Calculations on an O atom (bonded to 2 Ga and 1 Zn; 2.67 Å from the defect) at interstitial H (charge -1; as H on metal; nearest metals Zn at 1.7 Å, Ga at 1.7 Å, Zn at 2.8 Å, Ga at 3.1 Å and Ga at 3.1 Å) in amorphous gallium zinc oxide with an atomic Ga:Zn ratio of 5:1 with HSE06 on r2SCAN geometries (remark: such values missed their lab check; a learned potential made the glass; usually not the lowest form at this charge) yield a ¹⁷O quadrupole coupling C_Q (eQV_zz/h) of 4.76 MHz. With HSE06 on r2SCAN geometries, we obtain for an O atom (bonded to 3 Ga at 1.83 to 2.01 Å) in amorphous indium gallium oxide with an atomic In:Ga ratio of 1:5 (defect-free, quenched sample 3) (remark: such values missed their lab check; a learned potential made the glass) a ¹⁷O quadrupole coupling C_Q (eQV_zz/h) of 5.36 MHz. With HSE06 on r2SCAN geometries, we obtain for an O atom (bonded to 2 Ga and 1 Zn; 3.67 Å from the defect) at interstitial H (charge +1; as a hydroxyl; nearest metals Ga at 2.4 Å, Zn at 2.5 Å, Ga at 2.6 Å, Zn at 3.1 Å and Zn at 3.1 Å) in amorphous gallium zinc oxide with an atomic Ga:Zn ratio of 1:1 (remark: such values missed their lab check; a learned potential made the glass; includes a lasting rearrangement of the glass) a ¹⁷O quadrupole coupling C_Q (eQV_zz/h) of 5.73 MHz. With DFT-r2SCAN, we obtain for an O atom (bonded to 1 In and 2 Ga at 1.92 to 2.04 Å) in a-In–Ga–Zn–O with cation ratio In:Ga:Zn = 1:4:1 (defect-free, quenched sample 6) (remark: such values missed their lab check; a learned potential made the glass) a ¹⁷O quadrupole coupling C_Q (eQV_zz/h) of 4.22 MHz and an EFG tensor asymmetry of 0.59. With DFT-r2SCAN, we obtain for an O atom (bonded to 1 In and 2 Ga at 1.83 to 2.10 Å) in a-In–Ga–Zn–O with cation ratio In:Ga:Zn = 2:3:1 (defect-free, quenched sample 3) (remark: such values missed their lab check; a learned potential made the glass) a ¹⁷O quadrupole coupling C_Q (eQV_zz/h) of 4.78 MHz and an EFG tensor asymmetry of 0.08. Calculations on an O atom (bonded to 3 In and 1 Zn; 2.55 Å from the defect) at an O vacancy with one H 2.8 Å away (charge -1; as H on metal; the missing O was bonded to 4 In; the metals nearest to the vacant site are In at 1.7 Å, In at 2.0 Å, In at 2.2 Å, In at 2.4 Å and Ga at 3.4 Å) in a-In–Ga–Zn–O with cation ratio In:Ga:Zn = 3:2:1 with DFT-r2SCAN (remark: such values missed their lab check; a learned potential made the glass; it may ionize in a larger cell; metals trap two of the electrons, and in HSE06 such forms are almost never as stable as charge +1) yield a ¹⁷O quadrupole coupling C_Q (eQV_zz/h) of 3.52 MHz and an EFG tensor asymmetry of 0.68. With HSE06 on r2SCAN geometries, we obtain for an O atom (bonded to 1 In and 3 Zn; 2.98 Å from the defect) at an O vacancy holding two H (charge 0; as two H on metals; the missing O was bonded to 2 In and 2 Zn; nearest metals Zn at 1.9 Å, In at 2.4 Å, Zn at 2.6 Å, In at 2.8 Å and Zn at 3.0 Å) in amorphous indium zinc oxide with an atomic In:Zn ratio of 1:2 (remark: such values missed their lab check; a learned potential made the glass) a ¹⁷O quadrupole coupling C_Q (eQV_zz/h) of -3.71 MHz. Calculations on an O atom (bonded to 2 In and 1 Ga; 3.36 Å from the defect) at an O vacancy holding two H (charge +2; as one H on metal and a hydroxyl; the missing O was bonded to 3 Ga; nearest metals Ga at 1.9 Å, Ga at 2.0 Å, Ga at 2.4 Å, In at 3.3 Å and Ga at 3.3 Å) in amorphous indium gallium oxide with an atomic In:Ga ratio of 1:1 with HSE06 on r2SCAN geometries (remark: such values missed their lab check; a learned potential made the glass) yield a ¹⁷O quadrupole coupling C_Q (eQV_zz/h) of 5.85 MHz. With HSE06 on r2SCAN geometries, we obtain for an O atom (bonded to 2 In and 1 Zn; 3.86 Å from the defect) at interstitial H (charge +1; as a hydroxyl; nearest metals Zn at 2.2 Å, Zn at 2.4 Å, Zn at 2.4 Å, Zn at 2.5 Å and Zn at 3.2 Å) in a-In–Ga–Zn–O with cation ratio In:Ga:Zn = 2:1:3 (remark: such values missed their lab check; a learned potential made the glass; includes a lasting rearrangement of the glass) a ¹⁷O quadrupole coupling C_Q (eQV_zz/h) of -2.16 MHz. Calculations on an O atom (bonded to 4 In; 3.06 Å from the defect) at an O vacancy holding one H (charge -1; as H on metal; the missing O was bonded to 4 In; nearest metals In at 1.9 Å, In at 2.0 Å, In at 2.3 Å, In at 2.9 Å and Zn at 3.7 Å) in amorphous indium zinc oxide with an atomic In:Zn ratio of 5:1 with DFT-r2SCAN (remark: such values missed their lab check; a learned potential made the glass; it may ionize in a larger cell; metals trap two of the electrons, and in HSE06 such forms are almost never as stable as charge +1) yield a ¹⁷O quadrupole coupling C_Q (eQV_zz/h) of 2.39 MHz and an EFG tensor asymmetry of 0.30. With HSE06 on r2SCAN geometries, we obtain for an O atom (bonded to 2 Ga and 1 Zn; 3.64 Å from the defect) at an O vacancy (charge +2; the missing O was bonded to 2 Ga and 1 Zn; nearest metals Zn at 1.9 Å, Ga at 1.9 Å, Ga at 3.0 Å, Zn at 3.3 Å and Ga at 3.5 Å) in amorphous gallium zinc oxide with an atomic Ga:Zn ratio of 2:1 (remark: such values missed their lab check; a learned potential made the glass) a ¹⁷O quadrupole coupling C_Q (eQV_zz/h) of 5.42 MHz. Calculations on an O atom (bonded to 3 In and 1 Ga; 2.40 Å from the defect) at interstitial H (charge -1; as a hydroxyl; nearest metals In at 2.5 Å, In at 2.6 Å, In at 2.7 Å, Ga at 2.8 Å and Ga at 3.1 Å) in amorphous indium gallium oxide with an atomic In:Ga ratio of 2:1 with LAK on r2SCAN geometries (remark: such values missed their lab check; a learned potential made the glass; metals trap two of the electrons, and in HSE06 such forms are almost never as stable as charge +1; includes a lasting rearrangement of the glass) yield a ¹⁷O quadrupole coupling C_Q (eQV_zz/h) of -2.27 MHz. With DFT-r2SCAN, we obtain for an O atom (bonded to 2 In, 1 Ga and 1 Zn; 3.97 Å from the defect) at interstitial H (charge +1; as a hydroxyl; nearest metals Zn at 2.3 Å, Zn at 2.4 Å, Ga at 2.8 Å, Zn at 3.1 Å and Ga at 3.2 Å) in a-In–Ga–Zn–O with cation ratio In:Ga:Zn = 1:1:2 (remark: such values missed their lab check; a learned potential made the glass) a ¹⁷O quadrupole coupling C_Q (eQV_zz/h) of -1.96 MHz and an EFG tensor asymmetry of 0.35.